Simulation summary

RPBE on r2SCAN+rVV10 geometries predicts that a short-circuited capacitor of tetragonal P4mm KNbO$_3$(001) with Ir-terminated IrAl(001) electrodes (thickness 17 cation planes, terminated by NbO$_2$, IrAl in the CsCl structure strained to match the ferroelectric, abrupt junctions, single-domain state) (remark: the same calculation in r2SCAN+rVV10 missed its lab check; the electrode is strained by up to 6.1%; sensitive to the k-mesh; carriers spilled into the film in r2SCAN+rVV10, so barriers and fields reflect a pinned band edge, not the interface; includes any change in the interface's bonding) has a change in the electron barrier on polarization switching (pointing away from the electrode minus toward it) of 0.58 eV.
r²SCAN gives an extra Sn atom in amorphous AlN (mean over cells' lowest sites) (remark: not checked against measurements; a learned potential made the glass; a charge between them is left out, as it didn't stay on the guest) a transition level above valence band (+4/+2) of 0.30 eV.
r2SCAN + T-matrix and Boltzmann transport predicts that the Rh$_{Ge}$ defect in germanium (Ge) (q = -1, defect density 1×10²⁰ cm⁻³, RTA at 300 K, without phonon-carrier scattering) (remark: this method missed its lab check on dopants that give free carriers; rough, as its electronic state depends on the k-points) has a phonon frequency (below which 50% of the heat is carried) of 2.3 THz and a phonon mean free path (below which 50% of the heat is carried) of 68 nm.
r²SCAN predicts that an O atom (bonded to 1 In and 3 Zn; 3.68 Å from the defect) at interstitial H (charge +1; as a hydroxyl; nearest metals Zn at 2.4 Å, In at 2.5 Å, In at 2.8 Å, In at 3.0 Å and In at 3.1 Å) in amorphous mixed oxide of indium, gallium and zinc in the atomic proportions 5:1:3 (remark: not checked against measurements; a learned potential made the glass; without the cell's charged background, about 0.2 eV higher per unit of positive charge; with the core hole its sign may differ) has an initial-state O 1s binding-energy shift (relative to its element's mean in the defect-free film) of 0.36 eV and an initial-state O 1s binding-energy shift (relative to the same atom without the defect) of 0.22 eV.
rev-vdW-DF2//r2SCAN+rVV10 predicts that the etch step (*O)2Si(CH3)2 + HCl(g) → (*O)2SiCl(CH3) + CH4(g) (HCl replacing CH3) on amorphous SiO2 with 4.1 Si-CH3 per nm² (at the Si that starts bonded to O at 1.64, O at 1.65, C at 1.84 and C at 1.85 Å, whose 1.84 Å bond breaks, 1.45 nm² cell) (remark: not checked against measurements; one patch of a glass that a learned potential made; one site of one small amorphous model) has an adsorption energy before reaction (negative if bound) of -0.31 eV.
LAK on r2SCAN geometries gives an O atom (bonded to 3 In and 1 Zn at 2.01 to 2.36 Å) in amorphous mixed oxide of indium, gallium and zinc in the atomic proportions 10:1:1 (non-defective cell, melt-quench realization 1) (remark: such values missed their lab check; a learned potential made the glass) a quadrupole coupling C_Q of ¹⁷O of -2.61 MHz.
LDA predicts that Ga-Ta co-doped m-Hf$_{0.5}$Zr$_{0.5}$O$_2$ (P21/c), 12.5 cat% Ga and 12.5 cat% Ta (fully relaxed Hf$_{12}$Zr$_{12}$Ga$_4$Ta$_4$O$_{64}$ supercell, one special quasi-random structure) has a mean static permittivity (at fixed strain) of 19.7, a lowest principal static permittivity (at fixed strain) of 16.5, a middle principal static permittivity (at fixed strain) of 20.5 and a highest principal static permittivity (at fixed strain) of 22.1.
LDA predicts that HfO$_2$ with the monoclinic P21/c structure, Sc acceptors on 12.5% of the cation sublattice, O-site vacancies (3.12%) providing charge compensation (Hf$_{28}$Sc$_4$O$_{62}$ SQS supercell, one configuration, matched to the polar phase's (111) plane at +2% biaxial strain, own lowest-energy orientation) (remark: not checked against measurements) has a shortest edge of the pseudocubic cell of 4.897 Å, a middle edge of the pseudocubic cell of 5.042 Å and a longest edge of the pseudocubic cell of 5.259 Å.
r2SCAN+rVV10//rev-vdW-DF2 gives solid Ru(C5Me5)(C6H9O) (C6H9O has SMILES C=C(C)C=C(C)[O-]) (molecular crystal structure, sp. gr. P212121, primitive cell containing 4 f.u.) (remark: the same calculation in rev-vdW-DF2 missed its lab check on differences between like compounds) a static sublimation energy (no vibrations) of 120.7 kJ/mol and a sublimation enthalpy at 298 K (estimated as the static energy minus 2RT) of 115.7 kJ/mol.
r2SCAN with a full core hole gives an O atom (neighbours Zn at 1.90 Å (which has 4 O), In at 2.09 Å (6 O), In at 2.15 Å (7 O)) in amorphous mixed oxide of indium, gallium and zinc in the atomic proportions 2:1:1 (quenched sample no. 2, free of defects, convolved with a 1 eV broadening function, energies calibrated on the observed peak of ZnO) (remark: such values missed their lab check; a learned potential made the glass) an onset of the O K-edge absorption (where the cross-section reaches 0.25 Mb) of 531.58 eV, a centroid of the O K-edge absorption (over 528 to 548 eV) of 538.38 eV, a peak energy of the O K-edge absorption (1st of 4 peaks) of 533.1 eV, a peak energy of the O K-edge absorption (2nd of 4 peaks) of 537.6 eV, a peak energy of the O K-edge absorption (3rd of 4 peaks) of 543.8 eV and a peak energy of the O K-edge absorption (4th of 4 peaks) of 546.3 eV.
PBE0-D3(BJ)//ωB97X-D3(BJ) gives gaseous NbMe2⁻ (quintet, anion of: dimethylniobium) (remark: the singlet is spin-contaminated, so the true gap may differ much; a ground state's spin is unsure) an electronic energy of the singlet relative to the quintet of 0.53 eV.
ωB97M-V//ωB97X-D3(BJ) predicts that the gas-phase dissociative electron attachment e⁻ + InMe2(OtBu) → InMe(OtBu)⁻ + CH3 (remark: not checked against measurements) has a thermochemical threshold energy at 0 K of 0.90 eV.
r2SCAN+rVV10//rev-vdW-DF2 gives Ti(CH3CH(CH3)OH)(CH3CH(CH3)O)2(NH2) adsorbed on N/Ti-terminated TiN(100) (remark: the same calculation in rev-vdW-DF2 missed its lab check) a formation energy (against Ti(s), CH4(g), H2O(g), NH3(g) and H2(g)) of 0.39 eV.
transition-state theory on r2SCAN-D4//PBE0-D3(BJ) gives the gas-phase reaction HfBr4 + HF → HfFBr3 + HBr (remark: not checked against measurements; the barrier from the reactants' complex may be much higher) a log10 of the rate per molecule in s⁻¹ under 100 Pa of the co-reactant (200 °C) of 4.2, a log10 of the rate per molecule in s⁻¹ under 100 Pa of the co-reactant (300 °C) of 4.1 and a log10 of the rate per molecule in s⁻¹ under 100 Pa of the co-reactant (400 °C) of 4.1.
r2SCAN+rVV10 gives a free-standing (001) slab of polar orthorhombic (Pca21) HfO$_2$ with 2 cation layers (polar direction [001], H$_2$O taken up on top and bottom (2 each per 26 Å² cell), faces identified by the polarization of the freshly cut slab) (remark: not checked against measurements; the film left that phase as it relaxed, and what it became depends on the search) a mean bond length of O bound to 3 cations (at the polarization's positive face) of 2.07 Å, a mean Bader charge of O bound to 3 cations (at the polarization's positive face) of -1.30 e, a mean bond length of OH bound to 2 cations (at the polarization's positive face) of 2.19 Å and a mean Bader charge of OH bound to 2 cations (at the polarization's positive face) of -0.69 e.
harmonic transition-state theory on optB88-vdW//rev-vdW-DF2 predicts that Ru(CO)$_2$* → Ru(CO)* + CO* on Ru(0001) with 7.9 CO/nm² preadsorbed (supercell area of 1.02 nm²) (remark: the same calculation in rev-vdW-DF2 missed its lab check on clean surfaces' barriers; an adsorbed state may be short-lived; the barrier may be too high, as the path starts above the reactants' lowest state) has a log10 of the forward rate constant in s⁻¹ (200 °C) of 2.4, a log10 of the forward rate constant in s⁻¹ (300 °C) of 4.2, a log10 of the forward rate constant in s⁻¹ (400 °C) of 5.5 and a log10 of the backward rate constant in s⁻¹ (300 °C, per site at unit coverages) of 7.6.
LAK + Boltzmann transport with a constant mean free path predicts that Mg$_3$Ir (P6$_3$cm, hexagonal) (r2SCAN-relaxed structure) (remark: the same calculation in r2SCAN missed its lab check; the mean Hall coefficient's sign depends on the scattering that is assumed) has an apparent carrier density from the size of the mean Hall coefficient at 295 K of 26.3 ×10²² cm⁻³ and a Hall mobility at 295 K per nm of mean free path of 0.139 cm²/(V s).
scalar-relativistic PBE0 predicts that a single gas-phase pair of neutral Ti and Rb atoms (lowest potential curve found, separated-atom asymptote set to zero) (remark: not checked against measurements) has an interaction energy (1.2 Å apart) of 59.47 eV, an interaction energy (1.3 Å apart) of 40.48 eV, an interaction energy (1.4 Å apart) of 27.63 eV, an interaction energy (1.5 Å apart) of 18.89 eV, an interaction energy (1.6 Å apart) of 12.88 eV and an interaction energy (1.8 Å apart) of 5.948 eV.
RPBE//rev-vdW-DF2 gives the reaction IrCp(CO)2(g) + 5 O2(g) → Ir(s) + 5 CO2(g) + 2 CO(g) + 5/2 H2(g) (remark: this method missed its lab check, putting depositions too far uphill) an electronic reaction energy of -18.77 eV, a reaction free energy with each gas at 1 bar (200 °C) of -21.13 eV, a reaction free energy with each gas at 1 bar (300 °C) of -21.54 eV and a reaction free energy with each gas at 1 bar (400 °C) of -21.95 eV.
ωB97X-D3(BJ) predicts that gaseous TaFCl3⁻ (singlet, anion of: trichlorofluorotantalum) has a Hirshfeld charge on the Ta atom of 0.19 e, a Hirshfeld charge on the F atom of -0.27 e and a Hirshfeld charge on each Cl atom of -0.31 e.
ωB97M-V/C-PCM//B3LYP-D4 gives HF/H$_3$PO$_4$-induced Si–O scission in Si(OSiH$_3$)(OH)$_2$-OSiH$_3$ (a cluster mimicking SiO$_2$) in aqueous medium (associative reaction path, 1 M etchant as a preformed complex, 3 added explicit waters) (remark: this method missed its lab check) a Gibbs energy barrier at 25 °C (largest rise from the reactants or any minimum reached first) of 67.4 kJ/mol and a log10 of the Eyring rate per bond in s⁻¹ (25 °C, 1 mol/L of preassociated etchant) of 1.0.
LAK + Landauer transport gives the Σ75 (7-51)[11-2] symmetric tilt grain boundary in fcc Au (remark: the same calculation in r2SCAN missed its lab check; may include another fault beside the boundary; a lower structure may exist; may depend on the cell's size; the boundary is a wide layer; the boundary changed form in its last relaxation) a specific resistance of 0.0640 fΩ m², a mean electron reflection probability of 5.43 % and a Landauer conductance per area of 0.8482 ×10¹⁵ S/m².
r2SCAN ΔSCF on r2SCAN+rVV10 geometries predicts that a surface Ni atom (bonded to 6 Al and 4 Ni, and to Si of the adsorbate; 0.1 Å below the adsorbate-free surface's top heavy atom) beside reacted Si2Cl6 (split into Cl5Si2 (on Ni) and Cl (on Al and Ni)) on bare NiAl(110) surface (at a coverage of 1.08/nm²) (remark: its lab check passed, but had no case like this; other products may be lower) has a core-level Ni 2p3/2 binding energy (from the Fermi level, calibrated to one measured line) of 853.54 eV, a core-level Ni 2p3/2 binding-energy shift (relative to the substrate's own line) of 0.66 eV, an initial-state part of the Ni 2p3/2 shift (relative to the substrate's own line) of 0.63 eV and a final-state (screening) part of the Ni 2p3/2 shift (relative to the substrate's own line) of 0.03 eV.
harmonic transition-state theory on RPBE//rev-vdW-DF2 gives the dissociation of adsorbed CH$_3$CH$_2$CH$_2$CH$_2$ into adsorbed CH$_3$CH$_2$CH$_2$CH and adsorbed H on the Si-terminated (021) surface of C49-TiSi$_2$ (indexed with a < c < b) a log10 of the forward rate constant in s⁻¹ (200 °C) of 4.9, a log10 of the forward rate constant in s⁻¹ (300 °C) of 6.3, a log10 of the forward rate constant in s⁻¹ (400 °C) of 7.4 and a log10 of the backward rate constant in s⁻¹ (300 °C, per site at unit coverages) of 9.4.